crystal; space group; system; method; remark; Zr-91 spin-dipolar hyperfine constant A_dip (A∥ = A_iso + 2A_dip) [MHz]
monoclinic ZrO2; P21/c; Cl_O-Nb_Zr pair, charge 0, spin 1, on the O site with 3 Zr at a mean 2.09 Å, about C1 symmetry, nucleus: Zr with 6 O at 2.04 to 2.26 Å and 1 Cl at 2.62 Å, 3.6 Å from the atom with the most spin; r²SCAN on HSE06 geometries; "hardly checked against measurements for such a metal; the isotropic part lacks core polarization; in a test radical the isotropic part was over 25% off the all-electron value"; -0.43